TS for Ta-O bond rupture in TaO(OH)₂-OTaO(OH)₂ (cluster model of Ta₂O₅) by aqueous OH⁻, no further explicit waters, etchant at 1 mol/L, hydrolysis; at this point: Ta-O breaks | ωB97M-V/SMD//B3LYP-D4 | Wiberg bond index of the Ta–O bond to the leaving group: 0.07 | IAO atomic charge at the Ta centre: 1.96 e | charge of the departing O atom in the intrinsic atomic orbital basis: -0.88 e
TS2 (TaO(OH)₂-OTaO(OH)₂ + H₃PO₄, Ta–O cleavage, Ta₂O₅ cluster model, aq.), 6 further explicit waters, etchant at 1 mol/L, a path on which the metal first binds the new group; at this point: H transfer | ωB97M-V/SMD//B3LYP-D4 | Wiberg bond index of the Ta–O bond to the leaving group: 0.53 | IAO atomic charge at the Ta centre: 2.01 e | charge of the departing O atom in the intrinsic atomic orbital basis: -0.81 e
third transition state for cleavage of the Ta–O bond in the Ta₂O₅ cluster model TaO(OH)₂-OTaO(OH)₂ by HF₂⁻ in aqueous solution, 6 further explicit waters, etchant at 1 mol/L, a path on which the metal first binds the new group; at this point: H transfer | ωB97M-V/SMD//B3LYP-D4 | Wiberg bond index of the Ta–O bond to the leaving group: 0.62 | IAO atomic charge at the Ta centre: 2.05 e | charge of the departing O atom in the intrinsic atomic orbital basis: -0.85 e